Simulation summary

trigonal KNi2S3 in P-3m1 was studied in PBEsol, on the structure from r²SCAN, of the electrons alone, at long wavelengths, where its n (PBEsol) equals 3.689 and its PBEsol birefringence equals 2.136.